DFT results

| crystal | space group | case | method | result |
|---|---|---|---|---|
| (001)-oriented Ruddlesden-Popper Ca4Ti3O10 surface | - | - | DFT (r2SCAN) | ionization energy 4.6 eV |
| LuY2CuO6 | P2/c | - | hybrid DFT (HSE06) | calculated band gap 2.0 eV |
| Zr-Os-Cd compound Zr3Os2Cd2 | #139 | - | DFT (r2SCAN) | formation energy -0.4 eV/atom |
| sodium uranium vanadium oxide (NaUVO6) | #14 | - | DFT (r2SCAN) | shear modulus 21 GPa; Young's modulus 52 GPa |
| Na7O3(OH) | #129 | (001) face | BEEF-vdW, on RPBE's structures | adsorption energy of H2O by BEEF-vdW -0.35 eV |
| ScHfMo3C5 | Pmn21 | - | DFT (r2SCAN) | shear modulus 179 GPa; Young's modulus 446 GPa |
| Cu5Al5SiO12 | #6 | - | r²SCAN+U+rVV10 | volume 10 Å³/atom |
| Li2PbCd13Se16 | I-42m | interstitial Ag | r²SCAN+rVV10 | volume that one added Ag atom takes up 17.3 Å³; change of the cell's net moment with one Ag atom added 0.89 μB |